Calculated properties

Q: What does r²SCAN+SOC give for a film with its surfaces parallel to the (11-20) planes of tantalum(IV) carbide (approximately 11 Å thick, with Si on the outermost C sites)?
A: The density of states within about 0.2 eV of the Fermi energy is 0.671 states/eV per atom.

Q: What does DFT-LDA give for Mg3Lu(111) surface in Pm-3m (7.8 Å thick)?
A: The density of states within about 0.2 eV of the Fermi energy is 0.882 states/eV per atom.

Task: estimate the GGA-PBE result for lanthanum monoiodide(11-20) surface in P63/mmc (9.9 Å thick).
Answer: density of states within about 0.2 eV of the Fermi energy 0.923 states/eV per atom

Q: What does GGA-PBE give for ordered CrAs0.5Sb0.5 in P-6m2?
A: The density of states within about 0.2 eV of the Fermi energy is 0.647 states/eV per atom, the Fermi-surface average of v_F is 4.079 10⁵ m/s, the spin polarisation near the Fermi level is 32.07 % and the largest local spin magnetic moment μ_spin is 2.739 μB.

Q: What does DFT-LDA give for a film with its surfaces parallel to the (111) planes of titanium (~14 Å thick)?
A: The density of states within about 0.2 eV of the Fermi energy is 1.907 states/eV per atom.

Q: What does DFT-LDA give for ordered Hf0.5Zr0.5C(110) surface in P4/mmm (4.6 Å thick) (remark: doubtful: the k-mesh, or the interpolation on it, may be too coarse)?
A: The density of states within about 0.2 eV of the Fermi energy is 0.073 states/eV per atom.

Q: What does GGA-PBE give for IrCo in R-3m?
A: The density of states within about 0.2 eV of the Fermi energy is 1.306 states/eV per atom, the Fermi-surface average of v_F is 4.201 10⁵ m/s, the spin polarisation near the Fermi level is -7.43 % and the largest local spin magnetic moment μ_spin is 1.326 μB.

Q: What does DFT-LDA give for anti-NiAs-type niobium(III) nitride?
A: The density of states within about 0.2 eV of the Fermi energy is 0.321 states/eV per atom and the Fermi-surface average of v_F is 4.085 10⁵ m/s.

Task: estimate the rVV10 result for cubic zirconium(IV) carbide.
Answer: density of states within about 0.2 eV of the Fermi energy 0.151 states/eV per atom and Fermi-surface average of v_F 5.569 10⁵ m/s

Q: What does r2SCAN meta-GGA give for the (100) surface of Lu2Pd2Pb in P4/mbm (11.5 Å film)?
A: The density of states within about 0.2 eV of the Fermi energy is 0.444 states/eV per atom.

Q: What does GGA-PBEsol give for Ni2In3(0001) surface in P-3m1 (16.1 Å thick)?
A: The density of states within about 0.2 eV of the Fermi energy is 0.401 states/eV per atom.

Q: What does GGA-PBEsol give for the (11-20) surface of CoCuSi4 in R-3m (7.8 Å film) (remark: doubtful)?
A: The density of states within about 0.2 eV of the Fermi energy is 0.326 states/eV per atom.